crystal & space group & system & theory & result \\
\hline
wurtzite InAs & P63mc & -1% biaxial strain in the (11-20) plane & PBEsol & total energy per atom referenced to zero strain 1.784 meV atom⁻¹; mean in-plane normal stress in the tension-positive convention -1.006 GPa \\
ReNb & Cmmm & - & BLYP & atomic volume 17.0 Å3/atom \\